Calculated properties

At the PBEsol level, Hf2CuIn (I4/mmm) shows a density of states within about 0.2 eV of the Fermi level of 0.678 states/eV per atom, a shear modulus (Hill average) of 59.22 GPa, a Young's modulus (Hill average) of 153.1 GPa, an elastic constant C11 of 181.4 GPa, an elastic constant C12 of 80.85 GPa and an elastic constant C13 of 102.8 GPa.
At the HSE06 level, YNbSi(100) surface (I4/mmm) (5.9 Å film) shows a density of states within about 0.2 eV of the Fermi level of 0.713 states/eV per atom.